First-principles data

gas-phase dissociation TiCp(NH2)3⁻ → Ti(NH2)3 + Cp⁻
functional: ωB97M-V//ωB97X-D3(BJ)
remark: not checked against measurements
fragmentation energy at 0 K: 1.82 eV

gas-phase dissociation Sn(vinyl)4⁺ → Sn(vinyl)3 + C2H3⁺
functional: ωB97M-V//ωB97X-D3(BJ)
remark: not checked against measurements
fragmentation energy at 0 K: 3.14 eV

the gas-phase dissociation Cr(acac)2⁻ → Cr(acac)⁻ + acac, acac: acetylacetonato
functional: ωB97M-V//ωB97X-D3(BJ)
remark: not checked against measurements; spin-contaminated
fragmentation energy at 0 K: 5.03 eV

gas-phase dissociation MoO2Cl(NEt2)⁺ → MoOCl(NEt2) + O⁺
functional: ωB97M-V//ωB97X-D3(BJ)
remark: not checked against measurements; a ground state's spin is unsure; the ion is at best metastable
fragmentation energy at 0 K: 11.25 eV

F loss from PFBr2⁺ to give PBr2⁺ in the gas phase
functional: ωB97M-V//ωB97X-D3(BJ)
remark: not checked against measurements
fragmentation energy at 0 K: 3.50 eV

gas-phase dissociation HfCpCl⁻ → HfCl⁻ + Cp
functional: ωB97M-V//ωB97X-D3(BJ)
remark: not checked against measurements
fragmentation energy at 0 K: 4.92 eV

the gas-phase dissociation CH3⁺ → CH2⁺ + H
functional: ωB97M-V//ωB97X-D3(BJ)
remark: not checked against measurements
fragmentation energy at 0 K: 5.25 eV

gas-phase dissociation InCl2(OtBu)⁺ → InCl(OtBu) + Cl⁺
functional: ωB97M-V//ωB97X-D3(BJ)
remark: not checked against measurements; the ion is at best metastable
fragmentation energy at 0 K: 7.59 eV

the gas-phase dissociation CMe4⁺ → CH2tBu⁺ (rearranged) + H, parent molecule: neopentane
functional: ωB97M-V//ωB97X-D3(BJ)
remark: not checked against measurements
fragmentation energy at 0 K: 0.79 eV

the gas-phase dissociation Zn(OEt)2⁻ → Zn(OEt) + OEt⁻
functional: ωB97M-V//ωB97X-D3(BJ)
remark: not checked against measurements
fragmentation energy at 0 K: 2.37 eV

the gas-phase dissociation CFBr⁻ → CBr + F⁻
functional: ωB97M-V//ωB97X-D3(BJ)
remark: not checked against measurements
fragmentation energy at 0 K: 3.00 eV

loss of I⁻ from gaseous MoO2I⁻ to give MoO2
functional: ωB97M-V//ωB97X-D3(BJ)
remark: not checked against measurements
fragmentation energy at 0 K: 2.95 eV